DFT results

[TPSS] Ba2N2Zn (space group I4/mmm, no. 139): ΔHf = -0.5 eV atom⁻¹